Relaxed structures from a DFT study of interstitial Li at the C core of the 30° Shockley partial in SiC (F-43m)

They can include metastable forms and reference structures, such as a clean host or a free molecule. Learned potentials proposed many of the starting structures, and made any amorphous part.

The defect in the dipole's cell (C288LiSi288, charge -1), relaxed in r2SCAN:
577
Lattice="16.4965 -15.1155 0.7512 15.6266 15.1155 -0.6638 0 0 12.3218" pbc="T T T"
C 9.612 7.235 -0.276
Si 20.344 5.355 -0.167
C 20.326 7.234 -0.172
Si 11.409 7.855 -0.192
Si 22.095 7.881 -0.227
C 11.425 9.749 -0.17
C 16.858 2.198 -0.057
Si 13.271 2.82 -0.094
Si 18.621 2.834 -0.082
C 13.226 4.709 -0.145
C 18.576 4.717 -0.125
Si 15.006 5.337 -0.124
C 14.99 7.225 -0.134
Si 16.772 7.854 -0.129
C 16.778 9.741 -0.103
Si 13.221 10.371 -0.108
Si 18.56 10.372 -0.122
C 18.588 12.257 -0.069
Si 11.616 0.295 0.044
C 13.266 12.261 -0.037
Si 15.067 12.897 -0.017
C 9.888 -0.341 0.123
Si 9.953 -2.22 0.229
Si 20.634 -2.188 0.177
C 22.521 -5.333 0.315
C 24.321 -2.761 0.332
Si 8.233 -4.736 0.373
Si 24.315 -4.683 0.385
C 8.216 -2.884 0.371
C 6.46 -5.368 0.456
Li 7.24 0.698 0.48
Si 4.748 -2.217 0.552
Si 26.148 -2.175 0.652
C 4.831 -0.325 0.65
Si 3.104 0.308 0.737
C 31.673 -0.323 0.847
Si 29.924 0.316 0.898
C 3.241 2.206 0.909
C 26.3 -0.286 0.954
Si 5.061 2.805 0.974
Si 26.523 2.896 1.136
C 5.102 4.709 1.052
C 26.546 4.766 1.167
Si 6.903 5.319 1.188
Si 8.709 7.871 1.238
C 8.762 2.127 1.312
C 24.751 2.349 1.255
C 10.522 4.693 1.324
Si 22.996 5.396 1.285
C 22.985 7.263 1.293
Si 10.555 2.791 1.376
Si 21.274 2.85 1.399
C 15.907 4.711 1.425
C 21.238 4.732 1.364
Si 12.313 5.328 1.378
Si 17.681 5.342 1.415
C 12.305 7.222 1.362
C 17.661 7.226 1.407
Si 14.094 7.85 1.404
Si 19.437 7.858 1.38
C 14.107 9.741 1.431
C 19.435 9.737 1.404
Si 15.896 10.37 1.447
C 23.088 -0.31 1.489
Si 19.603 0.321 1.548
C 14.185 2.194 1.468
C 19.519 2.207 1.463
Si 15.954 2.825 1.47
C 15.935 12.26 1.509
Si 17.728 12.897 1.496
C 12.532 -0.327 1.607
C 17.85 -0.318 1.58
Si 14.282 0.307 1.573
Si 24.726 0.53 1.59
C 14.398 -12.903 1.693
Si 16.183 -12.273 1.672
C 16.231 -10.382 1.731
Si 18.018 -9.756 1.741
Si 16.222 -4.72 1.737
C 16.178 -2.835 1.685
Si 12.606 -2.211 1.7
Si 17.945 -2.203 1.681
Si 9.021 0.218 1.734
Si 12.691 -9.736 1.778
C 12.693 -7.857 1.795
C 18.033 -7.865 1.764
Si 14.466 -7.231 1.764
Si 19.821 -7.241 1.798
C 14.45 -5.348 1.751
C 19.813 -5.348 1.779
Si 10.886 -4.728 1.81
Si 21.599 -4.713 1.827
C 10.854 -2.852 1.77
C 21.558 -2.823 1.762
Si 23.334 -2.159 1.783
C 23.416 -7.885 1.915
Si 9.135 -7.232 1.888
C 9.121 -5.364 1.897
C 25.22 -5.331 1.962
Si 5.583 -4.744 2.02
Si 7.358 -2.235 1.967
Si 27.026 -4.728 2.11
C 5.589 -2.877 2.068
C 7.39 -0.44 2.09
C 27.064 -2.834 2.187
Si 28.882 -2.217 2.262
C 2.198 -0.323 2.269
Si 0.447 0.313 2.319
Si 5.772 0.255 2.304
C 29.024 -0.323 2.415
Si 27.294 0.323 2.503
C 5.956 2.168 2.524
C 27.376 2.224 2.645
Si 25.661 5.389 2.728
Si 7.797 2.729 2.785
Si 23.891 2.951 2.823
C 7.808 4.66 2.762
C 23.878 4.802 2.813
Si 9.603 5.312 2.837
C 9.608 7.224 2.805
C 22.165 2.226 2.939
C 13.222 4.705 2.936
Si 20.345 5.353 2.912
C 14.988 7.222 2.947
C 20.326 7.231 2.908
Si 11.403 7.85 2.889
Si 22.098 7.872 2.853
C 11.42 9.748 2.911
Si 22.225 0.334 3.039
C 11.491 2.175 2.962
C 16.861 2.198 3.021
Si 13.268 2.816 2.987
Si 18.622 2.833 2.998
C 18.577 4.717 2.954
Si 15.004 5.335 2.957
Si 16.77 7.852 2.952
C 16.775 9.739 2.978
Si 13.216 10.37 2.973
Si 18.557 10.368 2.961
C 13.257 12.262 3.045
C 18.585 12.255 3.017
C 15.199 -0.321 3.123
C 20.49 -0.309 3.116
Si 16.95 0.312 3.105
Si 15.057 12.897 3.063
C 17.057 -12.905 3.199
Si 18.856 -12.28 3.211
C 13.517 -2.842 3.24
C 18.858 -2.833 3.246
Si 15.275 -2.206 3.212
Si 11.647 0.287 3.152
Si 13.527 -12.266 3.252
C 13.567 -10.377 3.302
C 18.905 -10.385 3.28
Si 15.347 -9.75 3.28
Si 20.703 -9.768 3.336
C 15.356 -7.862 3.3
Si 11.803 -7.234 3.346
Si 17.137 -7.236 3.3
C 11.789 -5.359 3.336
C 17.124 -5.348 3.286
Si 13.554 -4.723 3.29
Si 18.903 -4.721 3.302
Si 9.973 -2.247 3.333
Si 20.631 -2.194 3.262
C 9.923 -0.374 3.272
C 10.033 -7.863 3.404
C 20.722 -7.867 3.352
Si 22.517 -7.241 3.428
C 22.522 -5.33 3.395
C 24.33 -2.751 3.408
C 6.463 -5.376 3.539
Si 8.239 -4.755 3.468
Si 24.318 -4.679 3.464
C 8.225 -2.889 3.494
Si 4.746 -2.237 3.645
Si 26.177 -2.187 3.729
C 4.833 -0.347 3.794
Si 3.094 0.306 3.838
C 31.652 -0.322 3.926
C 26.414 -0.319 4.045
Si 29.904 0.316 3.985
Si 24.772 0.529 3.954
C 3.24 2.204 3.996
Si 5.058 2.814 4.058
C 5.097 4.713 4.135
Si 26.536 2.902 4.22
C 26.551 4.769 4.247
C 24.78 2.342 4.341
Si 6.903 5.313 4.263
Si 8.707 7.868 4.317
C 8.752 2.111 4.403
C 10.517 4.684 4.405
C 21.236 4.729 4.444
Si 22.994 5.392 4.373
C 12.302 7.218 4.442
C 22.986 7.254 4.376
C 14.192 2.194 4.547
C 19.516 2.206 4.543
Si 10.551 2.781 4.464
Si 15.958 2.826 4.549
Si 21.27 2.848 4.483
C 15.908 4.711 4.504
Si 12.309 5.323 4.458
Si 17.681 5.34 4.495
C 17.659 7.223 4.487
Si 14.091 7.847 4.483
Si 19.435 7.851 4.461
C 14.103 9.737 4.51
C 19.429 9.728 4.485
Si 15.891 10.368 4.527
C 23.197 -0.273 4.595
Si 19.593 0.321 4.638
C 15.925 12.257 4.587
Si 17.711 12.896 4.575
C 12.577 -0.333 4.683
C 17.845 -0.318 4.664
Si 14.309 0.307 4.651
C 14.39 -12.903 4.773
Si 16.177 -12.272 4.752
C 16.228 -10.381 4.811
Si 18.016 -9.754 4.822
C 18.032 -7.862 4.844
Si 14.467 -7.231 4.845
C 14.451 -5.349 4.833
Si 16.222 -4.72 4.818
C 10.884 -2.877 4.848
C 16.178 -2.835 4.768
C 21.575 -2.809 4.842
Si 12.628 -2.219 4.779
Si 17.944 -2.203 4.764
Si 8.918 0.23 4.791
Si 12.694 -9.734 4.859
C 12.694 -7.857 4.877
Si 19.821 -7.238 4.88
C 19.816 -5.343 4.86
Si 10.9 -4.75 4.888
Si 21.604 -4.705 4.907
Si 23.363 -2.141 4.871
C 23.415 -7.888 4.994
Si 9.144 -7.26 4.962
C 9.142 -5.408 4.966
C 25.217 -5.333 5.042
Si 5.579 -4.767 5.103
Si 7.35 -2.31 5.098
Si 27.022 -4.73 5.195
C 5.578 -2.903 5.155
C 27.057 -2.836 5.28
Si 28.873 -2.212 5.349
C 2.162 -0.324 5.342
Si 0.426 0.315 5.393
Si 5.704 0.278 5.386
C 28.996 -0.316 5.515
Si 27.244 0.336 5.602
C 5.949 2.172 5.606
C 7.335 -0.502 5.677
C 27.374 2.23 5.731
C 7.807 4.664 5.84
Si 25.66 5.382 5.812
Si 7.798 2.741 5.861
Si 23.896 2.907 5.893
C 23.882 4.776 5.89
Si 9.604 5.314 5.916
C 9.607 7.225 5.884
Si 22.096 7.861 5.934
C 11.506 2.179 6.038
C 22.161 2.226 6.015
C 13.226 4.707 6.015
C 18.576 4.715 6.035
Si 15.006 5.336 6.037
Si 20.344 5.349 5.993
C 14.988 7.222 6.027
C 20.325 7.225 5.989
Si 11.403 7.849 5.969
Si 16.769 7.851 6.032
C 11.42 9.744 5.991
Si 18.55 10.364 6.039
Si 22.259 0.344 6.103
C 16.862 2.197 6.103
Si 13.276 2.82 6.065
Si 18.622 2.832 6.079
C 16.771 9.736 6.057
Si 13.216 10.367 6.052
C 18.565 12.248 6.092
C 13.258 12.258 6.123
Si 15.054 12.896 6.143
C 15.201 -0.321 6.212
C 20.505 -0.304 6.181
Si 11.674 0.29 6.195
Si 16.95 0.311 6.192
C 17.05 -12.904 6.279
Si 13.524 -12.266 6.336
Si 18.849 -12.275 6.293
C 13.52 -2.842 6.328
C 18.86 -2.831 6.326
Si 15.278 -2.206 6.297
Si 20.634 -2.188 6.338
C 9.978 -0.371 6.259
C 13.566 -10.376 6.385
C 18.902 -10.383 6.361
Si 20.701 -9.769 6.418
Si 15.345 -9.749 6.361
C 15.356 -7.861 6.382
C 20.72 -7.869 6.434
Si 11.803 -7.238 6.431
Si 17.137 -7.235 6.381
C 11.791 -5.363 6.424
C 17.124 -5.347 6.367
Si 13.555 -4.725 6.375
Si 18.904 -4.719 6.382
Si 9.996 -2.26 6.388
C 10.032 -7.869 6.491
Si 22.515 -7.243 6.507
C 22.519 -5.333 6.476
Si 8.263 -4.823 6.528
Si 24.314 -4.683 6.546
C 8.28 -3.004 6.523
C 24.32 -2.761 6.493
C 6.468 -5.394 6.616
Si 4.71 -2.232 6.714
Si 26.148 -2.175 6.812
C 4.727 -0.338 6.837
Si 3.036 0.313 6.912
C 31.65 -0.323 7.004
C 26.3 -0.286 7.115
Si 29.91 0.317 7.057
C 3.228 2.208 7.078
Si 5.056 2.807 7.141
C 5.097 4.708 7.219
Si 26.522 2.894 7.299
C 26.546 4.764 7.333
Si 6.903 5.314 7.342
C 7.37 -0.514 7.425
C 24.751 2.348 7.418
Si 22.997 5.389 7.447
Si 8.708 7.87 7.397
C 8.789 2.139 7.465
Si 10.57 2.802 7.537
C 10.528 4.698 7.483
C 21.238 4.729 7.525
Si 12.316 5.33 7.538
C 12.305 7.223 7.523
C 22.987 7.253 7.456
Si 19.436 7.853 7.539
C 14.191 2.195 7.628
C 19.519 2.206 7.625
Si 15.958 2.826 7.63
Si 21.274 2.847 7.561
C 15.908 4.711 7.585
Si 17.681 5.341 7.575
C 17.66 7.224 7.567
Si 14.093 7.849 7.564
C 14.103 9.739 7.592
C 19.432 9.731 7.56
Si 15.889 10.367 7.608
C 17.853 -0.318 7.746
C 23.088 -0.31 7.651
Si 9.011 0.255 7.715
Si 14.295 0.308 7.736
Si 19.605 0.321 7.712
C 15.921 12.256 7.668
Si 17.705 12.894 7.655
Si 16.176 -12.27 7.834
Si 17.947 -2.203 7.845
C 12.553 -0.328 7.765
Si 24.726 0.53 7.753
C 14.392 -12.902 7.854
C 16.227 -10.38 7.892
Si 18.014 -9.753 7.903
Si 12.691 -9.737 7.942
C 18.031 -7.863 7.925
Si 14.466 -7.232 7.928
C 14.451 -5.349 7.916
C 19.812 -5.347 7.941
Si 16.223 -4.72 7.9
C 10.875 -2.863 7.932
C 16.18 -2.835 7.851
C 21.558 -2.823 7.923
Si 12.621 -2.213 7.862
Si 23.334 -2.159 7.944
C 12.693 -7.859 7.961
Si 19.819 -7.239 7.96
Si 10.896 -4.741 7.973
Si 21.598 -4.712 7.987
Si 7.373 -2.314 8.01
C 23.414 -7.887 8.074
Si 9.143 -7.256 8.054
C 9.139 -5.402 8.062
C 25.219 -5.332 8.122
Si 5.582 -4.761 8.172
C 5.591 -2.893 8.202
Si 27.024 -4.729 8.271
C 27.062 -2.835 8.348
Si 5.801 0.248 8.302
Si 28.879 -2.218 8.424
C 2.136 -0.327 8.422
Si 0.41 0.315 8.479
C 29.021 -0.324 8.579
Si 27.291 0.323 8.667
C 5.99 2.142 8.67
C 27.375 2.224 8.808
Si 7.824 2.742 8.928
C 7.814 4.667 8.916
Si 25.661 5.391 8.897
Si 23.891 2.952 8.987
C 23.878 4.803 8.978
Si 9.61 5.319 8.995
C 9.609 7.229 8.964
Si 11.405 7.854 9.05
Si 22.098 7.873 9.013
C 11.501 2.186 9.116
C 22.165 2.226 9.102
Si 13.275 2.82 9.145
C 13.227 4.709 9.095
C 18.577 4.717 9.115
Si 15.007 5.336 9.117
Si 20.345 5.353 9.073
C 14.99 7.223 9.107
C 20.327 7.232 9.068
Si 16.771 7.852 9.112
C 16.775 9.738 9.136
C 11.42 9.75 9.072
Si 13.217 10.371 9.135
Si 18.556 10.366 9.117
Si 22.226 0.334 9.202
C 16.86 2.198 9.184
Si 18.622 2.833 9.159
C 18.58 12.25 9.163
C 13.256 12.262 9.208
Si 15.055 12.897 9.227
C 9.869 -0.344 9.32
C 15.194 -0.32 9.291
C 20.49 -0.309 9.279
Si 11.617 0.298 9.272
Si 16.947 0.312 9.271
C 17.047 -12.903 9.361
Si 13.525 -12.266 9.415
Si 18.848 -12.274 9.373
C 18.901 -10.382 9.443
Si 15.346 -9.749 9.443
C 17.124 -5.347 9.449
C 13.515 -2.839 9.409
C 18.858 -2.832 9.41
Si 15.273 -2.205 9.378
Si 20.631 -2.194 9.424
C 13.567 -10.377 9.466
Si 20.701 -9.769 9.498
C 15.356 -7.862 9.464
C 20.721 -7.868 9.514
Si 11.803 -7.231 9.514
Si 17.137 -7.235 9.463
C 11.788 -5.355 9.507
Si 13.553 -4.721 9.457
Si 18.904 -4.72 9.464
Si 9.959 -2.227 9.458
C 10.032 -7.861 9.578
Si 22.516 -7.24 9.586
C 22.522 -5.33 9.555
Si 8.238 -4.749 9.6
Si 24.318 -4.679 9.625
C 8.221 -2.88 9.577
C 24.33 -2.75 9.569
C 6.463 -5.375 9.693
Si 4.739 -2.245 9.774
C 4.789 -0.357 9.813
Si 26.177 -2.187 9.891
Si 3.069 0.304 9.947
C 31.646 -0.323 10.096
Si 24.772 0.529 10.118
C 3.246 2.2 10.147
C 26.415 -0.319 10.209
Si 29.901 0.316 10.151
Si 5.076 2.796 10.208
C 5.104 4.702 10.291
Si 26.536 2.903 10.384
C 26.551 4.771 10.413
Si 6.904 5.324 10.412
C 8.791 2.166 10.54
C 24.78 2.343 10.503
Si 22.994 5.4 10.536
C 22.984 7.265 10.539
Si 8.709 7.873 10.477
Si 10.572 2.807 10.618
Si 21.27 2.851 10.644
C 10.531 4.705 10.564
C 21.237 4.734 10.606
Si 12.319 5.334 10.618
C 12.308 7.226 10.603
C 17.661 7.225 10.648
Si 14.096 7.852 10.644
Si 19.437 7.858 10.62
C 19.433 9.735 10.642
C 14.186 2.195 10.709
C 19.515 2.207 10.705
Si 15.955 2.825 10.711
C 15.908 4.711 10.666
Si 17.681 5.342 10.656
C 14.108 9.741 10.671
Si 15.896 10.37 10.687
C 15.935 12.259 10.746
Si 17.727 12.896 10.733
C 12.524 -0.325 10.835
C 17.842 -0.318 10.827
C 23.198 -0.273 10.757
Si 8.929 0.269 10.832
Si 14.278 0.308 10.81
Si 19.592 0.322 10.8
C 14.389 -12.903 10.936
Si 16.176 -12.272 10.915
C 16.176 -2.835 10.931
Si 12.603 -2.209 10.937
Si 17.942 -2.203 10.926
C 16.228 -10.381 10.973
Si 18.016 -9.753 10.985
Si 12.694 -9.733 11.023
C 12.695 -7.855 11.042
C 18.033 -7.862 11.006
Si 14.467 -7.23 11.009
Si 19.822 -7.237 11.041
C 14.45 -5.347 10.996
C 19.817 -5.343 11.021
Si 10.885 -4.724 11.049
Si 16.222 -4.719 10.981
C 10.852 -2.847 11.003
C 21.575 -2.809 11.003
Si 23.364 -2.14 11.032
Si 9.134 -7.231 11.129
C 9.121 -5.362 11.131
Si 21.605 -4.705 11.068
C 7.317 -0.434 11.051
C 23.416 -7.883 11.152
C 25.219 -5.33 11.203
Si 7.347 -2.23 11.156
Si 5.581 -4.745 11.257
C 5.583 -2.88 11.292
Si 5.692 0.23 11.342
Si 27.024 -4.728 11.357
C 27.059 -2.835 11.442
Si 28.875 -2.211 11.513
C 2.193 -0.324 11.494
Si 0.445 0.313 11.555
C 28.999 -0.317 11.682
Si 27.247 0.336 11.766
C 5.98 2.16 11.758
C 27.375 2.229 11.893
Si 7.835 2.818 11.974
C 7.815 4.7 11.997
Si 25.657 5.393 11.973
Si 23.896 2.911 12.054
C 23.882 4.782 12.051
Si 9.618 5.33 12.076
C 11.497 2.186 12.2
C 22.162 2.228 12.176
C 20.506 -0.303 12.342
Si 16.94 0.312 12.35
Si 22.259 0.345 12.263
C 17.057 -12.905 12.438
Si 18.858 -12.28 12.449
C 15.183 -0.32 12.368
Si 13.525 -12.266 12.498
C 13.568 -10.377 12.546
C 18.906 -10.386 12.52
Si 15.347 -9.75 12.523
C 15.358 -7.862 12.543
Si 17.138 -7.235 12.543
C 17.125 -5.347 12.528
Si 13.548 -4.719 12.534
Si 18.905 -4.719 12.543
C 13.506 -2.837 12.485
C 18.861 -2.831 12.487
Si 15.267 -2.205 12.456
Si 20.705 -9.772 12.575
C 20.723 -7.871 12.592
Si 11.799 -7.227 12.591
C 11.781 -5.35 12.582
C 10.026 -7.851 12.652
Si 22.516 -7.243 12.668
